First-principles data

Within DFT (PBEsol), Ni4CoGd (Cmmm) (+1.5% axial strain in the [100] direction) is found to have a longest Gd–neighbour distance in the first coordination sphere of 3.152 Å and a strain averaged over the two transverse directions of -0.408 %.